Computed values

We ran RPBE on rescaled r2SCAN geometries on a freestanding 0.64 nm (110) film of cubic HfN in Fm-3m, cubic (4 atomic layers, in a competing nonmagnetic state) (remark: functionals differ widely on its moments) and found that its energy per 8-atom cell relative to the spin state with moments of up to 0.34 μB summing to 0.7 μB is 0.058 eV.